DFT results

Task: estimate the transition-state theory on HSE06-D3(BJ)//r²SCAN+rVV10 result for the etch step (*Si)(*SiH)2SiH + CF3(g) → (*Si)(*SiH)2Si• + CHF3(g) (CF3• taking H) on (110)-oriented silicon in which every top surface atom carries one H atom (1.25 nm² cell) (remark: this method missed its lab check on barriers; semilocal DFT tends to lower or remove radicals' barriers).
Answer: log10(r/s⁻¹) for barrier crossing per vacant site from the gas at 1 Torr and 25 °C 3.5, log10(r/s⁻¹) for barrier crossing per vacant site from the gas at 1 Torr and 250 °C 3.1 and log10(r/s⁻¹) for barrier crossing per vacant site from the gas at 1 Torr and 600 °C 3.1

Q: What does transition-state theory on r²SCAN+rVV10 give for the etch step (*O)3HfF + H2O(g) → (*O)2HfF(OH)···*OH (H2O adding across the Hf-O back bond; Hf in place of the reacting Si atom) on α-cristobalite SiO2(101) slab terminated by 4.9 single Si–OH groups per nm² of surface (1.63 nm² cell) (remark: this method missed its lab check on barriers)?
A: The log10(r/s⁻¹) for barrier crossing per vacant site from the gas at 1 Torr and 600 °C is 4.3, the log₁₀ of the surface reaction rate constant k (s⁻¹) from the adsorbed state at 25 °C is 0.8, the log₁₀ of the surface reaction rate constant k (s⁻¹) from the adsorbed state at 250 °C is 6.1 and the log₁₀ of the surface reaction rate constant k (s⁻¹) from the adsorbed state at 600 °C is 8.9.